Calculated properties

compound	case	method	remark	isotropic ¹⁷O hyperfine coupling [MHz]	principal ¹⁷O hyperfine value (smallest in size) [MHz]	principal ¹⁷O hyperfine value (middle in size) [MHz]	principal ¹⁷O hyperfine value (largest in size) [MHz]
amorphous InGaZnO4	O atom (neighbours Ga at 1.85 Å (which has 4 O), Zn at 1.97 Å (4 O), Ga at 2.09 Å (5 O), Zn at 2.11 Å (6 O); 2.4 Å from the defect) at interstitial H (charge 0; as H on metal; nearest metals Zn at 1.7 Å, Ga at 2.2 Å, Zn at 2.8 Å, Ga at 2.8 Å and Ga at 3.0 Å)	LAK on r²SCAN geometries	a learned potential made the glass; this form is never the stable one in HSE06	-29.1	-18.7	-18.9	-49.8